DFT results

optB86b-vdW on r2SCAN geometries run on V2N in P-31m, Au migration by the vacancy mechanism, on V's site, paired with a vacancy of V (remark: not checked against measurements; the host rearranges differently round the pair and the lone vacancy) finished: solute-vacancy binding energy (positive if they attract) = 1.06 eV
r2SCAN run on molybdenum phosphide in P-6m2, #187, indium diffusing by the vacancy mechanism, P-site substitutional–vacancy pair, vacancy also on the P site (remark: not checked against measurements) finished: solute-vacancy binding energy (positive if they attract) = 0.08 eV
r2SCAN run on purple plague in Fm-3m, #225, nickel diffusing by the vacancy mechanism, Al-site substitutional–vacancy pair, vacancy also on the Al site (remark: not checked against measurements) finished: solute-vacancy binding energy (positive if they attract) = 0.35 eV
r2SCAN run on niobium trialuminide in I4/mmm, #139, tungsten diffusing by the vacancy mechanism, initial configuration W on Al site plus V(Al), ground-state pair has W shifted to the Nb site (remark: not checked against measurements; the host rearranges differently round the pair and the lone vacancy) finished: solute-vacancy binding energy (positive if they attract) = 0.77 eV
PBEsol on r2SCAN geometries run on Ru2Al3 in I4/mmm, #139, manganese diffusing by the vacancy mechanism, Ru-site substitutional–vacancy pair, vacancy also on the Ru site (remark: not checked against measurements) finished: solute-vacancy binding energy (positive if they attract) = 0.05 eV
r2SCAN run on Nb4N3 in I4/mmm, #139, molybdenum diffusing by the vacancy mechanism, Nb-site substitutional–vacancy pair, vacancy also on the Nb site (remark: not checked against measurements) finished: solute-vacancy binding energy (positive if they attract) = 0.02 eV
RPBE on r2SCAN geometries run on tantalum hemicarbide in P-3m1, #164, iron diffusing by the vacancy mechanism, Ta-site substitutional–vacancy pair, vacancy also on the Ta site (remark: not checked against measurements) finished: solute-vacancy binding energy (positive if they attract) = 0.57 eV
optB86b-vdW on r2SCAN geometries run on IrAl in Pm-3m, Ru migration by the vacancy mechanism, starting from Ru on Al's site and a vacancy of Al, whose lowest pair has Ru moved to Ir's site (remark: not checked against measurements; the host rearranges differently round the pair and the lone vacancy) finished: solute-vacancy binding energy (positive if they attract) = 0.05 eV
r2SCAN run on dimolybdenum carbide in Pbcn, #60, indium diffusing by the vacancy mechanism, on the Mo site, paired with a V_Mo, axes a < c < b (remark: not checked against measurements) finished: solute-vacancy binding energy (positive if they attract) = 0.66 eV
optB86b-vdW on r2SCAN geometries run on hafnium carbide in Fm-3m, #225, cadmium diffusing by the vacancy mechanism, Hf-site substitutional–vacancy pair, vacancy also on the Hf site (remark: not checked against measurements; a lower resting form isn't counted) finished: solute-vacancy binding energy (positive if they attract) = 2.36 eV
r2SCAN run on ruthenium aluminide in Pm-3m, #221, beryllium diffusing by the vacancy mechanism, Ru-site substitutional–vacancy pair, vacancy also on the Ru site (remark: not checked against measurements) finished: solute-vacancy binding energy (positive if they attract) = 0.29 eV
PBEsol on r2SCAN geometries run on scandium trialuminide in Pm-3m, #221, hafnium diffusing by the vacancy mechanism, initial configuration Hf on Al site plus V(Al), ground-state pair has Hf shifted to the Sc site (remark: not checked against measurements; the host rearranges differently round the pair and the lone vacancy) finished: solute-vacancy binding energy (positive if they attract) = 0.30 eV